Computed values

compound & space group & theory & result \\
\hline
rhombohedral Zr2Mn3Ir & No. 166 & r2SCAN & plasma energy ħω_p 3.51 eV; vF,rms 3.10 ×10⁵ m/s; ρλ 13.2 ×10⁻¹⁶ Ω m²; smallest principal plasma frequency 3.43 eV; largest intraband plasma frequency 3.55 eV; ρλ product along the best axis 12.9 ×10⁻¹⁶ Ω m² \\
Ni3AuAs8 & R-3 & r2SCAN & small-sphere absorption in water over the 400–700 nm range 7.8 μm²/μm³; small-sphere absorption in water over the 700–1350 nm range 2.7 μm²/μm³ \\